Calculated properties

| Crystal | Space group | Functional | Result |
|---|---|---|---|
| Pb6LaO7Br | Cmcm | r2SCAN+rVV10 | density of states effective mass of holes 2.7 m_0; effective density of states for holes at room temperature 1.1e+20 per cm³; energy spacing of the two uppermost valence bands 0.19 eV |
| NiPd2Se6 | C2/m | r2SCAN+rVV10 | shear modulus 12.8 GPa; tensile modulus 34.9 GPa; Poisson's ratio (μ) 0.36; mass per unit volume 6.56 g/cm^3; K 34.7 GPa; universal anisotropy index (5G_V/G_R + K_V/K_R − 6) 20 |
| C21H16OS | P-1 | r2SCAN+rVV10 | energy spacing of the two uppermost valence bands 0.13 eV |
| ordered In0.25Ga0.75Sb | P-43m | r2SCAN+rVV10 | shear modulus 30.5 GPa; tensile modulus 76.7 GPa; Poisson's ratio (μ) 0.26; mass per unit volume 5.62 g/cm^3; K 52.8 GPa; universal anisotropy index (5G_V/G_R + K_V/K_R − 6) 0.45 |